crystal; symmetry; system; theory; remark; result
TiO (10-11); P-62m; 9.5 Å thick; DFT (PBEsol); -; density of states within about 0.2 eV of the Fermi energy 0.456 states/eV per atom
RuC2 (100); Pmmn; 5.1 Å thick; r2SCAN+rVV10; doubtful: the cells may differ in a second way, such as a distortion that only some of them made, so their differences needn't come from the stated change; density of states within about 0.2 eV of the Fermi energy 0.595 states/eV per atom
TaTi2Se6; C2/m; two-dimensional structure, layer number N = 1; r2SCAN+SOC; -; density of states within about 0.2 eV of the Fermi energy 0.426 states/eV per atom
NiFe (11-20); P-6m2; 7.4 Å thick; DFT (LDA); -; "density of states within about 0.2 eV of the Fermi energy 1.170 states/eV per atom; spin polarization P close to the Fermi level -60.60 %; maximum local spin moment 2.865 Bohr magnetons"